DFT results

formula & space group & system & method & remark & result & observed \\
\hline
low quartz (silica) & - & gold interstitial defect, total spin moment of 0 μB in the +1 charge state and 1 μB in the 0 charge state & HSE & one charge is never the lowest (negative U) & transition level above valence band (+1/0) 5.16 eV; transition level below conduction band (+1/0) 2.66 eV & - \\
alpha-Al2O3 & R-3c & S on O's site, net spin 1 μB at charge +3 and 0 μB at charge +2, in a metastable form at charge +2 & DD-r2SCAN & it has rearranged away from the named sites; one charge is never the lowest (negative U) & transition level above valence band (+3/+2) 2.84 eV; transition level below conduction band (+3/+2) 7.31 eV & - \\
monoclinic ordered Sc0.125Al0.875N & Cm & zinc interstitial defect, chemically ordered alloy & HSE & a charge may not be stable; a lower state may be missing; not converged with the cell's size; the host's gap may be too narrow; this method missed its lab check & transition level above valence band (-1/-2) 5.18 eV; transition level below conduction band (-1/-2) 0.19 eV & - \\
interstitial O in amorphous In-Ga oxide (In:Ga = 2:1) & - & at a site where it rests at charge 0 as a peroxide ion, with O bonded to In at 2.18 Å, In at 2.23 Å, In at 2.26 Å, and O bonded to In at 2.17 Å, In at 2.43 Å, In at 2.56 Å & HSE & a learned potential made the glass; not checked against measurements, and a related check on crystals missed; one site in one model & transition level above valence band (0/-2) 1.79 eV & - \\
N_O in a-InGaZnO4 (cooling rate 3 K/ps) & - & oxygen site, original nearest neighbors: Ga 1.85 Å, Zn 2.03 Å, Zn 2.07 Å, Zn 2.09 Å & HSE & a learned potential made the glass; not checked against measurements, and a related check on crystals missed; one site in one model & transition level above valence band (+1/-1) 1.79 eV & - \\
zinc-blende GaP & F-43m & Zn on Ga's site & HSE06 + a hydrogenic model with r2SCAN's band mass & not checked against measurements & transition level above valence band (0/-1) 0.06 eV; transition level below conduction band (0/-1) 2.20 eV & GaP (F-43m): defect level above the valence band 0.07 eV (for Zn, acceptor), defect level above the valence band 70 meV (for Zn, acceptor, isolated, approximate) \\
Cl_Se in free-standing monolayer 2H-MoSe2 & - & - & rev-vdW-DF2 & such values missed their lab check & transition level above valence band (+1/0) 1.02 eV; transition level below conduction band (+1/0) 0.48 eV; transition level relative to the vacuum level (+1/0) -4.52 eV; transition level above valence band (0/-1) 1.70 eV; transition level below conduction band (0/-1) -0.21 eV; transition level relative to the vacuum level (0/-1) -3.83 eV & - \\
3C-SiC & F-43m & interstitial Cl & G0W0 from r2SCAN + r2SCAN relaxation energies & a lower state may be missing; not converged with the cell's size; not checked against measurements & transition level above valence band (+1/0) 2.27 eV & - \\